Relaxed structures from a DFT study of interstitial Li at the P core of the 30° Shockley partial in GaP (F-43m)

They can include metastable forms and reference structures, such as a clean host or a free molecule. Learned potentials proposed many of the starting structures, and made any amorphous part.

The defect in the dipole's cell (Ga288LiP288, charge -2, net moment 1 μB), relaxed in r2SCAN:
577
Lattice="20.6184 -18.908 0.9328 19.5518 18.908 -0.8187 0 0 15.4207" pbc="T T T"
P 12.017 9.045 -0.347
Ga 27.63 9.851 -0.27
P 16.535 5.895 -0.179
Ga 25.446 6.683 -0.197
P 18.745 9.036 -0.157
P 25.419 9.039 -0.198
Ga 14.261 9.823 -0.226
P 14.286 12.189 -0.199
Ga 16.592 3.533 -0.115
Ga 23.291 3.535 -0.096
P 23.229 5.893 -0.147
Ga 18.765 6.676 -0.146
Ga 20.973 9.823 -0.149
P 20.981 12.183 -0.113
Ga 16.529 12.969 -0.126
Ga 23.207 12.977 -0.135
P 23.243 15.335 -0.06
P 16.588 15.33 -0.041
Ga 18.83 16.131 -0.013
P 12.398 -0.421 0.121
Ga 14.573 0.381 0.066
Ga 25.827 -2.746 0.225
Ga 12.459 -2.779 0.264
P 30.427 -3.448 0.385
Ga 10.307 -5.971 0.473
Ga 30.41 -5.835 0.477
P 10.293 -3.645 0.495
P 8.075 -6.718 0.584
Ga 5.916 -2.767 0.718
Ga 32.695 -2.701 0.825
P 6.039 -0.402 0.873
Ga 3.856 0.4 0.941
P 39.612 -0.408 1.065
Ga 37.422 0.398 1.12
P 32.867 -0.355 1.228
P 4.072 2.766 1.165
Ga 6.343 3.532 1.243
P 6.39 5.903 1.325
Ga 33.166 3.602 1.441
P 33.204 5.95 1.475
Ga 8.645 6.658 1.494
P 10.956 2.677 1.611
P 30.953 2.887 1.607
Ga 28.761 6.732 1.609
P 28.749 9.073 1.631
Ga 10.895 9.859 1.554
Ga 13.191 3.5 1.725
P 13.157 5.876 1.653
P 26.562 5.902 1.722
Ga 15.393 6.668 1.733
P 15.385 9.035 1.713
Ga 24.305 9.819 1.74
P 17.735 2.748 1.83
P 24.408 2.748 1.836
Ga 19.952 3.533 1.843
Ga 26.616 3.542 1.774
P 19.89 5.891 1.788
Ga 22.112 6.675 1.781
P 22.084 9.032 1.774
Ga 17.622 9.819 1.768
P 17.638 12.181 1.803
P 24.3 12.171 1.776
Ga 19.871 12.972 1.823
P 28.887 -0.391 1.879
Ga 24.536 0.389 1.933
P 19.918 15.332 1.904
Ga 22.149 16.138 1.888
P 15.707 -0.406 1.991
P 22.326 -0.403 1.969
Ga 11.15 0.326 1.988
Ga 17.892 0.391 1.964
P 18.007 -16.141 2.122
Ga 20.233 -15.345 2.094
P 20.237 -3.544 2.1
Ga 15.784 -2.764 2.111
Ga 22.458 -2.76 2.104
P 20.298 -12.982 2.166
Ga 15.867 -12.182 2.219
Ga 22.532 -12.197 2.179
P 15.872 -9.827 2.24
P 22.552 -9.833 2.202
Ga 24.79 -9.055 2.25
Ga 18.092 -9.043 2.199
P 18.071 -6.686 2.18
P 24.78 -6.69 2.218
Ga 13.624 -5.922 2.241
Ga 20.292 -5.902 2.167
P 13.587 -3.569 2.181
P 26.974 -3.536 2.195
Ga 29.205 -2.709 2.236
Ga 30.939 0.629 2.239
Ga 11.433 -9.097 2.346
Ga 27.016 -5.898 2.286
P 29.282 -9.864 2.388
P 11.431 -6.766 2.359
P 31.534 -6.666 2.44
Ga 6.965 -5.947 2.534
Ga 9.19 -2.863 2.45
P 6.972 -3.609 2.61
Ga 33.786 -5.911 2.65
P 33.838 -3.549 2.735
Ga 36.104 -2.778 2.828
P 2.717 -0.401 2.843
Ga 7.138 0.365 2.843
P 9.233 -0.596 2.925
Ga 0.528 0.402 2.903
P 36.329 -0.419 3.032
Ga 34.14 0.361 3.129
P 7.47 2.716 3.175
P 34.247 2.751 3.326
Ga 32.101 6.724 3.423
Ga 9.766 3.429 3.476
Ga 29.888 3.699 3.547
P 9.771 5.83 3.452
P 29.861 6.021 3.539
P 12.016 9.041 3.506
Ga 12.008 6.657 3.553
Ga 14.257 9.825 3.629
Ga 27.634 9.831 3.581
P 14.368 2.732 3.687
P 27.729 2.759 3.695
Ga 16.589 3.53 3.736
P 16.534 5.892 3.674
P 23.231 5.89 3.707
Ga 18.763 6.674 3.708
Ga 25.448 6.682 3.656
P 18.743 9.034 3.697
P 25.418 9.035 3.656
Ga 20.971 9.821 3.705
P 14.279 12.195 3.658
P 20.978 12.179 3.74
Ga 16.523 12.971 3.733
Ga 23.203 12.973 3.716
Ga 27.802 0.376 3.823
P 21.077 2.744 3.781
Ga 23.289 3.532 3.759
P 16.576 15.332 3.824
P 23.236 15.33 3.79
Ga 18.818 16.133 3.846
P 12.405 -0.429 3.918
P 19.006 -0.4 3.906
P 25.608 -0.404 3.899
Ga 14.573 0.373 3.894
Ga 21.209 0.387 3.888
P 21.332 -16.138 4.014
Ga 23.579 -15.347 4.03
P 16.904 -3.548 4.045
Ga 19.113 -2.758 4.018
Ga 16.903 -15.349 4.067
P 16.964 -12.984 4.132
P 23.644 -12.982 4.107
Ga 19.187 -12.196 4.101
P 19.202 -9.833 4.125
Ga 21.431 -9.05 4.126
P 21.414 -6.689 4.104
Ga 16.954 -5.903 4.109
Ga 23.645 -5.908 4.13
P 23.59 -3.549 4.055
Ga 12.463 -2.786 4.106
Ga 25.818 -2.755 4.089
Ga 25.894 -12.213 4.18
P 25.919 -9.839 4.191
Ga 14.76 -9.047 4.179
P 14.742 -6.695 4.165
P 28.172 -6.668 4.239
P 30.44 -3.445 4.236
P 12.549 -9.845 4.264
Ga 28.163 -9.05 4.29
Ga 10.322 -6.023 4.303
Ga 30.413 -5.835 4.33
P 10.319 -3.715 4.303
P 8.079 -6.736 4.434
Ga 5.903 -2.758 4.564
Ga 32.73 -2.734 4.668
Ga 31.006 0.626 4.72
P 5.982 -0.396 4.751
Ga 3.818 0.401 4.791
P 39.58 -0.405 4.934
Ga 37.381 0.396 5.002
P 4.068 2.763 5.02
P 33.053 -0.413 5.075
Ga 6.35 3.507 5.102
P 6.392 5.886 5.183
Ga 33.186 3.607 5.276
P 33.212 5.953 5.331
Ga 8.645 6.65 5.345
P 30.988 2.871 5.425
Ga 10.894 9.856 5.408
P 10.976 2.677 5.469
P 13.16 5.882 5.505
Ga 28.757 6.739 5.492
P 28.748 9.078 5.499
Ga 13.198 3.51 5.574
Ga 26.608 3.546 5.611
P 19.889 5.89 5.643
P 26.558 5.906 5.579
Ga 15.396 6.67 5.586
Ga 22.112 6.674 5.635
P 15.386 9.036 5.566
P 22.083 9.031 5.628
Ga 17.622 9.817 5.621
Ga 24.305 9.818 5.593
P 24.3 12.17 5.627
P 9.13 -0.605 5.689
P 29.063 -0.341 5.726
P 17.731 2.747 5.685
P 24.402 2.748 5.693
Ga 19.95 3.531 5.698
P 17.639 12.178 5.656
Ga 19.871 12.969 5.676
Ga 22.146 16.135 5.736
P 15.686 -0.404 5.843
P 22.308 -0.405 5.838
Ga 11.236 0.326 5.814
Ga 17.88 0.39 5.82
Ga 24.507 0.389 5.813
P 19.917 15.329 5.755
P 17.996 -16.142 5.981
Ga 20.226 -15.345 5.951
P 20.295 -12.982 6.022
Ga 22.53 -12.195 6.035
P 18.07 -6.686 6.04
Ga 20.291 -5.903 6.025
P 13.585 -3.567 6.033
P 20.234 -3.545 5.96
P 26.996 -3.518 6.047
Ga 15.782 -2.762 5.966
Ga 22.454 -2.762 5.964
Ga 15.872 -12.178 6.074
P 15.873 -9.824 6.099
P 22.553 -9.831 6.057
Ga 18.092 -9.043 6.058
Ga 24.792 -9.05 6.104
P 24.787 -6.683 6.073
Ga 13.622 -5.92 6.098
Ga 27.026 -5.886 6.14
Ga 29.234 -2.678 6.085
P 29.281 -9.87 6.241
Ga 11.433 -9.096 6.212
P 11.43 -6.765 6.218
Ga 9.191 -2.859 6.198
P 31.531 -6.668 6.296
Ga 6.964 -5.944 6.377
P 6.973 -3.605 6.449
Ga 33.782 -5.911 6.515
P 33.825 -3.546 6.613
Ga 36.087 -2.767 6.694
P 2.703 -0.404 6.695
Ga 7.242 0.33 6.702
Ga 0.525 0.403 6.755
P 36.262 -0.402 6.925
Ga 34.055 0.421 7.047
P 7.495 2.698 7.037
P 34.235 2.785 7.193
Ga 9.776 3.435 7.325
P 9.775 5.834 7.305
Ga 32.097 6.714 7.282
Ga 29.894 3.593 7.383
P 29.877 5.949 7.387
Ga 12.011 6.66 7.406
P 12.017 9.043 7.361
Ga 27.63 9.849 7.434
P 14.364 2.74 7.54
P 27.71 2.774 7.541
P 16.533 5.893 7.529
Ga 25.445 6.681 7.513
P 25.418 9.037 7.51
Ga 14.26 9.822 7.483
P 14.286 12.188 7.511
Ga 27.879 0.421 7.618
P 21.075 2.744 7.638
Ga 16.588 3.531 7.591
Ga 23.289 3.534 7.615
P 23.228 5.892 7.564
Ga 18.763 6.674 7.563
P 18.743 9.034 7.552
Ga 20.971 9.82 7.56
P 20.977 12.18 7.595
Ga 16.528 12.968 7.585
Ga 23.202 12.973 7.567
P 23.234 15.331 7.641
P 25.666 -0.392 7.728
Ga 14.538 0.382 7.739
P 16.586 15.329 7.671
Ga 18.827 16.131 7.7
P 12.354 -0.424 7.781
P 18.986 -0.401 7.767
Ga 21.191 0.386 7.751
P 21.332 -16.138 7.867
Ga 16.903 -15.344 7.929
Ga 23.578 -15.345 7.881
P 16.894 -3.546 7.905
P 23.598 -3.543 7.909
Ga 19.106 -2.758 7.876
Ga 25.828 -2.746 7.937
P 16.963 -12.981 7.99
P 23.644 -12.981 7.961
Ga 19.188 -12.195 7.958
Ga 25.894 -12.214 8.03
P 19.205 -9.832 7.982
P 25.919 -9.84 8.043
Ga 14.755 -9.048 8.037
Ga 21.433 -9.048 7.982
P 14.734 -6.694 8.025
P 21.419 -6.687 7.96
Ga 16.948 -5.903 7.968
Ga 23.65 -5.904 7.984
Ga 12.46 -2.778 7.95
P 12.542 -9.847 8.13
Ga 28.162 -9.053 8.143
P 28.17 -6.671 8.095
Ga 10.305 -5.977 8.137
P 10.294 -3.649 8.106
P 30.427 -3.449 8.096
Ga 30.409 -5.837 8.187
P 8.073 -6.721 8.283
Ga 5.903 -2.769 8.409
Ga 32.695 -2.702 8.536
P 5.994 -0.405 8.582
Ga 3.823 0.399 8.626
P 39.605 -0.409 8.786
Ga 37.417 0.397 8.837
P 32.869 -0.356 8.94
P 4.071 2.762 8.869
Ga 6.352 3.514 8.942
P 6.393 5.891 9.033
Ga 33.167 3.602 9.156
P 33.205 5.95 9.194
Ga 8.647 6.652 9.197
P 10.974 2.694 9.326
P 30.954 2.887 9.319
Ga 28.762 6.738 9.32
P 28.747 9.082 9.341
Ga 10.895 9.857 9.263
Ga 13.2 3.517 9.432
P 13.161 5.887 9.362
P 26.563 5.906 9.433
Ga 15.397 6.673 9.442
P 15.388 9.038 9.424
Ga 24.304 9.817 9.447
P 17.726 2.747 9.54
P 24.408 2.75 9.547
Ga 26.617 3.545 9.485
P 19.887 5.889 9.498
Ga 22.11 6.673 9.491
P 22.082 9.031 9.484
Ga 17.624 9.821 9.478
P 17.641 12.183 9.514
P 24.296 12.169 9.48
Ga 19.874 12.973 9.533
P 9.085 -0.579 9.571
P 28.889 -0.391 9.59
Ga 24.537 0.39 9.645
Ga 19.947 3.53 9.553
P 19.923 15.333 9.614
Ga 22.155 16.138 9.594
P 15.648 -0.4 9.698
P 22.327 -0.402 9.682
Ga 11.188 0.349 9.671
Ga 17.854 0.39 9.676
P 18.005 -16.142 9.834
Ga 20.231 -15.345 9.805
P 20.237 -3.544 9.814
Ga 15.768 -2.757 9.823
Ga 22.458 -2.76 9.816
P 20.297 -12.982 9.877
Ga 15.868 -12.181 9.933
Ga 22.531 -12.197 9.89
P 22.553 -9.833 9.913
Ga 18.092 -9.043 9.912
P 18.071 -6.686 9.894
P 24.781 -6.69 9.928
Ga 20.293 -5.902 9.879
P 13.564 -3.553 9.892
P 26.975 -3.536 9.905
Ga 29.206 -2.709 9.946
P 15.872 -9.826 9.955
Ga 24.79 -9.054 9.957
Ga 13.611 -5.908 9.954
Ga 27.017 -5.898 9.996
Ga 9.158 -2.858 10.004
Ga 30.941 0.629 9.95
P 29.282 -9.868 10.096
Ga 11.421 -9.059 10.065
P 11.403 -6.712 10.073
P 31.534 -6.668 10.15
Ga 6.959 -5.954 10.231
P 6.962 -3.617 10.299
Ga 33.786 -5.912 10.361
P 33.838 -3.549 10.446
Ga 36.105 -2.779 10.541
Ga 7.191 0.375 10.516
P 2.728 -0.401 10.555
Ga 0.535 0.4 10.62
P 36.33 -0.421 10.75
Ga 34.141 0.359 10.843
P 7.485 2.721 10.888
P 34.249 2.748 11.038
Ga 32.097 6.739 11.134
Ga 9.773 3.446 11.181
P 9.774 5.841 11.162
P 29.86 6.026 11.249
P 12.018 9.045 11.217
Ga 29.889 3.703 11.257
Ga 12.013 6.663 11.264
Ga 14.26 9.828 11.339
Ga 27.636 9.841 11.291
P 14.36 2.745 11.4
P 27.73 2.761 11.405
Ga 16.589 3.531 11.449
P 16.533 5.893 11.386
P 23.232 5.893 11.418
Ga 18.764 6.674 11.419
Ga 25.449 6.687 11.366
P 18.745 9.035 11.407
P 25.42 9.042 11.366
Ga 20.973 9.822 11.416
P 14.282 12.197 11.368
Ga 16.526 12.973 11.444
Ga 23.209 12.974 11.426
Ga 27.804 0.378 11.532
P 21.075 2.745 11.491
Ga 23.288 3.533 11.469
P 20.983 12.182 11.451
P 16.581 15.334 11.536
P 23.248 15.334 11.498
P 18.99 -0.399 11.61
P 25.611 -0.403 11.609
Ga 14.524 0.392 11.614
Ga 21.199 0.387 11.594
Ga 18.825 16.133 11.558
P 21.334 -16.139 11.722
Ga 23.582 -15.348 11.734
Ga 19.106 -2.757 11.727
P 12.313 -0.407 11.666
Ga 16.904 -15.35 11.779
P 16.966 -12.986 11.843
P 23.646 -12.983 11.816
Ga 19.189 -12.197 11.812
P 19.205 -9.835 11.836
Ga 21.433 -9.05 11.837
P 21.417 -6.69 11.814
Ga 16.949 -5.9 11.819
Ga 23.647 -5.908 11.84
P 16.892 -3.543 11.754
P 23.592 -3.549 11.765
Ga 12.445 -2.774 11.821
Ga 25.82 -2.755 11.799
Ga 25.894 -12.209 11.881
P 25.919 -9.837 11.897
Ga 14.757 -9.04 11.889
P 14.733 -6.687 11.874
P 28.173 -6.669 11.949
P 30.44 -3.446 11.946
Li 9.577 -0.927 11.938
P 12.54 -9.823 11.975
Ga 28.164 -9.05 11.998
Ga 10.28 -5.936 12.013
Ga 30.414 -5.835 12.04
P 10.241 -3.576 12.005
P 8.067 -6.72 12.143
Ga 5.921 -2.772 12.271
Ga 32.729 -2.735 12.379
P 6.055 -0.407 12.434
Ga 31.005 0.627 12.431
Ga 3.866 0.4 12.484
P 39.592 -0.405 12.651
Ga 37.389 0.395 12.717
P 4.077 2.765 12.724
P 33.051 -0.414 12.786
Ga 6.346 3.533 12.801
P 6.392 5.904 12.886
Ga 33.186 3.608 12.983
P 33.212 5.954 13.034
P 30.988 2.872 13.134
Ga 8.646 6.659 13.056
Ga 10.896 9.859 13.12
P 10.974 2.715 13.191
P 13.163 5.892 13.22
Ga 28.758 6.746 13.202
P 28.745 9.088 13.21
Ga 13.209 3.525 13.297
Ga 26.609 3.549 13.32
P 26.559 5.91 13.288
Ga 15.4 6.676 13.299
Ga 22.112 6.675 13.345
P 15.389 9.04 13.277
P 22.085 9.033 13.339
Ga 17.626 9.821 13.332
Ga 24.307 9.82 13.306
P 24.301 12.174 13.341
P 29.063 -0.34 13.436
P 17.73 2.748 13.396
P 24.402 2.75 13.402
Ga 19.95 3.531 13.409
P 19.889 5.89 13.353
P 17.645 12.182 13.367
Ga 19.877 12.973 13.387
P 15.662 -0.4 13.549
P 22.308 -0.405 13.541
Ga 17.866 0.39 13.522
Ga 24.507 0.39 13.519
P 19.93 15.333 13.466
Ga 22.163 16.138 13.45
Ga 11.244 0.406 13.644
P 18 -16.143 13.692
Ga 20.23 -15.347 13.662
P 20.297 -12.983 13.732
Ga 22.532 -12.197 13.745
P 18.07 -6.686 13.746
Ga 20.292 -5.903 13.733
P 13.565 -3.557 13.747
P 20.234 -3.545 13.666
Ga 15.769 -2.758 13.675
Ga 22.454 -2.762 13.671
Ga 15.873 -12.178 13.782
P 15.874 -9.824 13.805
P 22.555 -9.832 13.768
Ga 18.093 -9.043 13.765
Ga 24.793 -9.05 13.813
P 24.788 -6.683 13.782
Ga 13.613 -5.911 13.807
Ga 27.027 -5.886 13.85
P 26.997 -3.519 13.757
Ga 29.234 -2.677 13.795
Ga 11.42 -9.056 13.915
P 11.402 -6.708 13.924
P 29.282 -9.864 13.951
P 31.532 -6.666 14.007
Ga 9.176 -2.838 14.047
Ga 6.965 -5.946 14.099
Ga 33.783 -5.91 14.225
P 6.969 -3.606 14.174
P 33.826 -3.546 14.323
Ga 36.089 -2.766 14.404
P 9.26 -0.552 14.352
P 2.754 -0.4 14.405
Ga 7.182 0.393 14.386
Ga 0.56 0.4 14.464
P 36.262 -0.402 14.634
P 7.472 2.737 14.74
Ga 34.055 0.421 14.756
P 34.235 2.786 14.901
Ga 9.763 3.45 15.049
P 9.77 5.845 15.019
Ga 32.097 6.715 14.98
Ga 29.893 3.594 15.091
P 29.876 5.949 15.094
Ga 12.01 6.662 15.123
Ga 27.877 0.421 15.327
P 14.37 2.738 15.258
P 21.077 2.745 15.348
P 27.709 2.774 15.25
P 25.665 -0.393 15.436
P 18.992 -0.401 15.464
Ga 21.195 0.386 15.453
P 21.339 -16.139 15.576
Ga 16.904 -15.344 15.637
Ga 23.584 -15.349 15.591
P 16.896 -3.548 15.605
P 23.598 -3.543 15.617
Ga 19.107 -2.758 15.58
P 16.964 -12.98 15.698
P 23.647 -12.983 15.671
Ga 19.189 -12.195 15.667
Ga 25.894 -12.208 15.74
P 19.205 -9.832 15.69
Ga 14.756 -9.05 15.741
Ga 21.434 -9.048 15.691
P 14.735 -6.696 15.725
P 21.418 -6.687 15.668
Ga 16.949 -5.905 15.671
Ga 23.65 -5.905 15.694
P 12.541 -9.846 15.818
P 25.918 -9.836 15.754
P 28.17 -6.669 15.806
Ga 28.162 -9.05 15.855
